Simulation summary

monoclinic HfO2 [P21/c], Sn on Hf's site next to Sn on Hf's site, charge -1, spin 1/2, about C1 symmetry, nucleus: Sn with 6 O at 2.03 to 2.21 Å, part of the defect, 4.0 Å from the atom with the most spin
functional: PBEsol on HSE06 geometries
remark: this charge is never the stable one
net spin on the atom (in its Voronoi cell): 0.018 electrons

AlSb, Pd_Al defect
functional: hybrid DFT (HSE06)
distance from the Pd atom to its nearest neighbour, Sb (charge +1): 2.59 Å
displacement of the Pd atom from the lattice site (charge +1): 0.22 Å
distance from the Pd atom to its nearest neighbour, Sb (charge 0): 2.60 Å
displacement of the Pd atom from the lattice site (charge 0): 0.11 Å
distance from the Pd atom to its nearest neighbour, Sb (charge -1): 2.58 Å
displacement of the Pd atom from the lattice site (charge -1): 0.02 Å

SiI₂ on Si-terminated Mo₃Si(110) with 11.8 preadsorbed Si atoms per nm², in-plane cell area 1.35 nm²
functional: rev-vdW-DF2
remark: the surface itself rearranges; an adsorbed state may be short-lived
net Bader charge on the adsorbate: -0.17 e
work function change on adsorption: 0.14 eV
highest harmonic wavenumber of the adsorbate: 352 cm-1

cyclo[CH(O)CH2CH2CHCHCH2CH2CH] adsorbed on Pt(111)
functional: rev-vdW-DF2
shortest bond from adsorbate O to surface Pt: 2.03 Å
shortest bond from adsorbate C to surface Pt: 2.09 Å
O-C bond length within the adsorbate: 1.42 Å
longest C-C bond length within the adsorbate: 1.54 Å

Mg₃CdTe₄ [#215], Nb_Mg defect, alloy with ordered site occupancies, growth conditions best suited to forming the defect, μ_Nb − μ_Nb(elemental) = -0.17 eV, μ_Mg − μ_Mg(elemental) = -1.2 eV
functional: r2SCAN+rVV10 with HSE06 band edges
remark: not checked against measurements
formation energy with Fermi level at valence band top (charge +2): 0.10 eV
formation energy with Fermi level at valence band top (charge +1): 0.49 eV
formation energy with Fermi level at valence band top (charge 0): 2.47 eV
formation energy with Fermi level at valence band top (charge -1): 5.27 eV
formation energy with Fermi level at valence band top (charge -2): 8.56 eV
formation energy with Fermi level in mid gap: 1.87 eV

AlN, Si_Al–Ca_Al pair, charge state +1, C1 symmetry
functional: DFT (r2SCAN)
mean distance from Si to 2 N neighbours (for the defect's Si): 1.746 Å
net spin moment: 1 μB

perovskite SrTiO₃:Pb (2 Pb_Sr per 8 f.u.), single SQS, unstressed, space group Pm, a ≤ b ≤ c (pseudocubic), single-domain, T = 0 K, strain held fixed
functional: r2SCAN+rVV10 with PBEsol's Born charges and ε∞
remark: this method missed its lab check; a very soft mode makes the permittivity uncertain along one axis; the cell is polar, so this may be a frozen ferroelectric's response; omits the quantum motion that keeps real SrTiO3 non-polar
lowest principal static permittivity: 80.4
middle principal static permittivity: 288
highest principal static permittivity: 1340

reduced-density amorphous InGaZnO₄ (ρ = 5.24 g cm⁻³), In atom (neighbours O at 2.00, 2.06, 2.07 and 2.14 Å; nearest metal Zn at 3.34 Å; 2.29 Å from the defect) at an O vacancy (charge +2; the missing O was bonded to 1 In, 1 Ga and 1 Zn; nearest metals Zn at 1.8 Å, In at 2.3 Å, Ga at 2.5 Å, Ga at 3.5 Å and In at 4.0 Å)
functional: DFT (r2SCAN)
remark: not checked against measurements; a learned potential made the glass; includes a lasting rearrangement of the glass; without the cell's charged background, about 0.2 eV higher per unit of positive charge; with the core hole its sign may differ
initial-state In 1s binding-energy shift (relative to its element's mean in the defect-free film): 0.35 eV
initial-state In 1s binding-energy shift (relative to the same atom without the defect): 0.96 eV

amorphous InZnO_x (In/Zn = 1/5), O atom (neighbours Zn at 1.98 Å (which has 4 O), Zn at 2.00 Å (4 O), In at 2.08 Å (5 O), In at 2.29 Å (6 O)), defect-free quenched configuration #5
functional: r2SCAN ΔSCF
remark: not checked against measurements; a learned potential made the glass
core-level O 1s binding-energy shift (relative to its element's mean in the defect-free film): -0.21 eV

cubic Y₂O₃ [#206], Hᵢ–Ge_Y pair, charge +2, C1 symmetry, atom: the defect's H, with 1 O and 3 Y as neighbours
functional: DFT (r2SCAN)
single-atom (Einstein) wavenumber (stiffest axis, with all other atoms held): 3210 cm-1
single-atom (Einstein) wavenumber (middle axis, with all other atoms held): 933 cm-1
single-atom (Einstein) wavenumber (softest axis, with all other atoms held): 871 cm-1

amorphous InGaZnO_x (In/Ga/Zn molar ratio 2/3/1), O atom (bonded to 1 In and 2 Ga at 1.85 to 2.13 Å), defect-free quenched configuration #8
functional: DFT (r2SCAN)
remark: such values missed their lab check; a learned potential made the glass
quadrupole coupling C_Q of ¹⁷O: 5.24 MHz
field-gradient asymmetry η: 0.78

polar orthorhombic HfO₂ (space group Pca2_1) with 6.25% of the cations replaced by Y and 3.12% by W, stress-free, one Hf₂₉Y₂WO₆₄ SQS, monodomain, 1 = long axis, 3 = polarization direction with fluorite as the nonpolar reference
functional: DFT (LDA)
remark: not checked against measurements
elastic constant C11: 411 GPa
elastic constant C22: 405 GPa
elastic constant C33: 389 GPa
elastic constant C23: 137 GPa
elastic constant C13: 131 GPa
elastic constant C12: 166 GPa

TiSi2 [Fddd], free-standing 0.62 nm thick (010) film, with a the shortest axis and c the longest, 9 atomic layers, both faces Si-terminated and cut 0.72 Å above the next Ti layer, with 4.9 O atoms/nm² adsorbed in an ordered layer on the top face
functional: DFT (r2SCAN)
remark: not checked against measurements
adsorption energy per O atom (against ½ O2, negative if bound, without zero-point energy): -4.08 eV

CH₃CH₂CH₂N(CH₃)CH₃ surface species on NiSi(010) with Ni and Si in the outermost layer (axis lengths b < a < c)
functional: rev-vdW-DF2
zero-point energy change on adsorption: 0.05 eV
net Bader charge on the adsorbate: -0.05 e
work function change on adsorption (one adsorbate per 1.16 nm²): -1.24 eV
highest harmonic wavenumber of the adsorbate: 3028 cm-1

bare anatase TiO2(001), etch step *TiBr3 + HBr(g) → *TiBr3-Br + H (on 1 O), where Br is shared with Ti (HBr splitting its H-Br bond; once the site has reacted with 3 HBr), 1.28 nm² cell
functional: rev-vdW-DF2//r2SCAN+rVV10
remark: not checked against measurements; a higher saddle may lie on the way; the product isn't quite the equation's; the saddle covers only a later part of the step; the saddle covers only part of the step; the surface is metastable, as it has a lower form
reverse barrier (from an intermediate): 0.96 eV

heavily doped ZnSe (F-43m) with 1.56% substitution of Se by I ([I] = 3.4×10²⁰ cm⁻³), without spin-orbit coupling, periodic arrangement of neutral dopant atoms, undoped bulk r2SCAN cell dimensions
functional: TASK on r2SCAN geometries
remark: the same calculation in HSE06 missed its lab check
Fermi level above the valence band edge: 3.560 eV
rise of the absorption edge: 0.828 eV
optical effective mass of the electrons: 0.322 m_e
unscreened plasma energy: 1.21 eV